DFT results

LAK on r2SCAN geometries gives a Zn atom (bonded to 4 O at 1.90 to 2.06 Å) in amorphous gallium zinc oxide with an atomic Ga:Zn ratio of 1:2 (defect-free, melt-quenched sample 5) (remark: such values missed their lab check; a learned potential made the glass) a ⁶⁷Zn NQCC (C_Q) of 17.7 MHz.
LAK on r2SCAN geometries gives a Zn atom (bonded to 3 O; 3.50 Å from the defect) at an O vacancy holding two H (charge +2; as one H on metal and a hydroxyl; the missing O was bonded to 1 Ga and 3 Zn; nearest metals Ga at 1.8 Å, Zn at 1.9 Å, Zn at 2.5 Å, Ga at 3.2 Å and Zn at 3.2 Å) in amorphous gallium zinc oxide with an atomic Ga:Zn ratio of 1:5 (remark: such values missed their lab check; a learned potential made the glass) a ⁶⁷Zn NQCC (C_Q) of 58.8 MHz.
r2SCAN with semicore states gives a Zn atom (bonded to 4 O at 1.92 to 2.08 Å) (the lower in coupling of 2 such) in amorphous indium zinc oxide with an atomic In:Zn ratio of 1:2 (defect-free, melt-quenched sample 3) (remark: such values missed their lab check; a learned potential made the glass) a ⁶⁷Zn NQCC (C_Q) of 24.0 MHz.
LAK on r2SCAN geometries predicts that a Zn atom (bonded to 5 O; 3.49 Å from the defect) at an O vacancy (charge +2; the missing O was bonded to 2 In and 2 Zn; nearest metals In at 2.2 Å, Zn at 2.2 Å, In at 2.4 Å, Zn at 2.5 Å and Zn at 3.2 Å) in amorphous indium zinc oxide with an atomic In:Zn ratio of 1:5 (remark: such values missed their lab check; a learned potential made the glass; the structure isn't a minimum in HSE06) has a ⁶⁷Zn NQCC (C_Q) of 30.5 MHz.
LAK on r2SCAN geometries predicts that a Zn atom (bonded to 4 O; 3.74 Å from the defect) at interstitial H (charge -1; as a hydroxyl; nearest metals Zn at 2.4 Å, Zn at 2.4 Å, Zn at 2.6 Å, Zn at 2.7 Å and Zn at 3.2 Å) in amorphous gallium zinc oxide with an atomic Ga:Zn ratio of 1:1 (remark: such values missed their lab check; a learned potential made the glass; metals trap two of the electrons; includes a lasting rearrangement of the glass) has a ⁶⁷Zn NQCC (C_Q) of -27.6 MHz.